formula & case & functional & remark & oxygen-17 quadrupolar coupling C_Q [MHz] \\
\hline
low-density non-crystalline InGaZnO4 (mass density 5.53 g/cm³) & O atom (bonded to 1 Ga and 2 Zn; to 1 Ga and 3 Zn without the defect; 3.02 Å from the defect) at an O vacancy holding one H (charge +1; as H on metal; the missing O was bonded to 1 Ga and 3 Zn; nearest metals Ga at 1.9 Å, Zn at 2.1 Å, Zn at 2.7 Å, Zn at 3.3 Å and Zn at 3.4 Å) & LAK on r2SCAN geometries & such values missed their lab check; a learned potential made the glass & 3.38 \\